Calculations on the transition state of the gas-phase protolysis SnCl4 + (CH3)2NNH2 → Sn(CH3N(CH3)NH)Cl3 + HCl (singlet path) with ωB97X-D3(BJ) yield a breaking Sn–Cl bond length of 3.20 Å, a Mayer bond order (MBO) of the Sn–Cl bond being broken of 0.21, a breaking H–N bond length of 1.38 Å, a Mayer bond order (MBO) of the H–N bond being broken of 0.29, a length of the forming Sn–N bond of 2.06 Å and a MBO of the forming Sn–N bond of 0.84.
With ωB97X-D3(BJ), we obtain for the vapor-phase conversion of Sn(CH3)4 and SiCl(CH3)3 into Sn(CH3)3Cl and Si(CH3)4 by exchange of ligands a length of the newly formed Sn–Cl bond in the first product of 2.35 Å, a Mayer bond order of the new Sn-Cl bond in the first product of 0.91, a q_Hirshfeld(Sn) in product 1 of 0.54 e, a new Si–C bond length in the second product of 1.88 Å, a second-product Mayer bond order for the newly created Si–C bond of 1.12 and a Hirshfeld charge on Si in the second product of 0.39 e.
Calculations on the first-order saddle point on the gas-phase protolysis pathway from SnHCl + H2 to SnH2 + HCl (on the S = 0 spin surface) with ωB97X-D3(BJ) yield a breaking Sn–Cl bond length of 2.74 Å, a Mayer bond order (MBO) of the Sn–Cl bond being broken of 0.44, a H–H distance of the bond being broken of 1.21 Å, a Mayer bond index of the cleaving H–H bond of 0.26, a length of the forming Sn–H bond of 1.88 Å and a MBO of the forming Sn–H bond of 0.64.
Calculations on the gas-phase reaction Sn(CH3O)3Cl + CH3OH → Sn(CH3O)4 + HCl with ωB97X-D3(BJ) yield a length of the reacting Sn–Cl bond in the first reactant of 2.31 Å, a Mayer bond order of the reacting Sn-Cl bond in the first reactant of 0.97, a Hirshfeld charge of Sn in the first reactant of 0.75 e, a R_H–O (reacting bond in reactant 2) of 0.96 Å and a Mayer bond order of the reacting H-O bond in the second reactant of 0.98.
With ωB97X-D3(BJ), we obtain for the gas-phase protolysis SnCl2 + (CH3)3CNH2 → Sn((CH3)3CNH)Cl + HCl a length of the reacting Sn–Cl bond in the first reactant of 2.35 Å, a Mayer bond order of the reacting Sn-Cl bond in the first reactant of 1.01, a Hirshfeld charge of Sn in the first reactant of 0.49 e, a R_H–N (reacting bond in reactant 2) of 1.02 Å and a Mayer bond order of the reacting H-N bond in the second reactant of 0.99.